Within DFT (r2SCAN), a ZrOs contact to 3C-SiC(100) is found to have an energy per unit interface area of 1.65 J m⁻². Within r2SCAN+rVV10 with HSE06 band edges, P2/c GdTaO4(010) on Cmcm MgTi2O5(001) (remark: 4f levels left out) is found to have a valence band offset ΔE_v (positive if lower in MgTi2O5) of -0.45 eV and a conduction band offset ΔE_c (positive if lower in MgTi2O5) of 0.70 eV. Au(111) on Li2SiO3(100) (lithium metasilicate structure) was studied in r2SCAN+rVV10, where its interfacial distance equals 2.61 Å. a film of tetragonal AlInAs2(112) [zincblende (110)] on orthorhombic Zn2SnO4(010) [spinel (110)] was studied in r2SCAN+rVV10 with HSE06 band edges, where its valence band offset ΔE_v (positive if lower in Zn2SnO4) equals 2.15 eV and its conduction band offset ΔE_c (positive if lower in Zn2SnO4) equals 0.74 eV. a film of zinc-blende ZnTe(110) on cubic CdS(110) was studied in r2SCAN+rVV10 (remark: this method missed its lab check), where its conduction band offset ΔE_c (positive if lower in CdS) equals 1.29 eV. Within r2SCAN+rVV10 with HSE06 band edges, a film of cubic CdSe(100) on tetragonal PbF4(001) is found to have a valence band offset ΔE_v (positive if lower in PbF4) of 3.11 eV and a conduction band offset ΔE_c (positive if lower in PbF4) of 0.74 eV. P41212 TeO2(100) on Fm-3m Ni(100) was studied in r2SCAN+rVV10 (remark: an idealized interface; this method failed its lab check), where its reciprocal of the frozen-ion interface capacitance per unit area equals -0.9 m²/F and its EOT adder in the frozen-ion approximation equals -0.3 Å. Within r2SCAN+rVV10, a Sr(111)/LiNbO3(11−20) stack is found to have an interfacial distance of 0.75 Å. tetragonal La2Pd2O5(110) on top of monoclinic Ta2O5(100) was studied in r2SCAN+rVV10, where its work of separation (WoS) equals 1.61 J m⁻², its minimum interfacial distance equals 1.90 Å and its interfacial dipole energy equals -2.64 eV. an Al contact to InAlAs2(001) was studied in r2SCAN with HSE06 band edges (remark: this method failed a lab check: a barrier's change between two contacts on one III–V crystal; this method failed a lab check: a barrier's change between two nitrides or other such compounds on Si or Ge), where its φ_Bn equals 0.62 eV and its φ_Bp equals 0.74 eV. ZnSe0.5625S0.4375/AlAs0.4375P0.3125Sb0.25, (110) orientation, at the in-plane lattice constant of Ge was studied in HSE06 + SOC (remark: this method failed a lab check: barrier for electrons), where its conduction band offset ΔE_c (positive if lower in ZnSe0.5625S0.4375) equals 0.073 eV. Within r2SCAN+rVV10, tetragonal BaSrTi2O6(100) [perovskite (110)] on top of orthorhombic GeSe(001) is found to have a work of separation (WoS) of 0.47 J m⁻², a minimum interfacial distance of 1.83 Å and an interfacial dipole energy of -0.52 eV. a film of orthorhombic Sr3P4(010) on tetragonal Ba4Sb2O(001) was studied in r2SCAN+rVV10 with HSE06 band edges, where its valence band offset ΔE_v (positive if lower in Ba4Sb2O) equals -0.24 eV and its conduction band offset ΔE_c (positive if lower in Ba4Sb2O) equals 0.31 eV. Within r2SCAN+rVV10 with dielectric-dependent hybrid r2SCAN band edges, a film of tetragonal AlGaAs2(100) [zincblende (110)] on tetragonal InGaP2(100) [zincblende (110)] (remark: not checked against measurements) is found to have a valence band offset ΔE_v (positive if lower in InGaP2) of 0.09 eV and a conduction band offset ΔE_c (positive if lower in InGaP2) of 0.04 eV. Within HSE06 + SOC, Al0.4375Ga0.5625As0.75P0.25/Ga0.4375Al0.5625As, (001) orientation, at the in-plane lattice constant of GaAs is found to have a conduction band offset ΔE_c (positive if lower in Al0.4375Ga0.5625As0.75P0.25) of 0.072 eV, a valence band offset ΔE_v (positive if lower in Ga0.4375Al0.5625As) of -0.010 eV, a theoretical bandgap of Al0.4375Ga0.5625As0.75P0.25 of 1.894 eV and a theoretical bandgap of Ga0.4375Al0.5625As of 1.956 eV. substitutional Be on the Ge site at the GaAs/Ge(001) interface (1.55×10¹⁴ atoms/cm²) was studied in hybrid DFT (HSE06), where its energy with respect to the main interfacial site when replacing Ge in the germanium interior equals 0.60 eV and its energy on the substitutional site in the first atomic layer of Ge relative to the main interface site equals 0.00 eV.